First-principles data

RPBE on rescaled rev-vdW-DF2 geometries run on Zn_Ti defect at a depth of 1.0 Å in Si-terminated C49-TiSi2(021), axes a < c < b, Zn relaxes off the site (remark: the same calculation in rev-vdW-DF2 missed its lab check on pure metals; the real surface would probably be partly covered by its own adatoms) finished: substitutional formation energy E_form (Zn supplied by solid zinc, Ti removed to solid titanium) = 2.06 eV
RPBE on rescaled rev-vdW-DF2 geometries run on one gallium atom incorporated on the titanium sublattice of TiSi at 0.4 Å below the Si/Ti-terminated (210) face, axes b < c < a (remark: the same calculation in rev-vdW-DF2 missed its lab check on pure metals) finished: substitutional impurity formation energy (μ_Ga set by gaseous GaH3 minus 3/2 H2, μ_Ti by bulk solid Ti) = 0.38 eV, segregation energy relative to the equivalent site 5.1 Å below the surface (negative if this site is favored) = -1.92 eV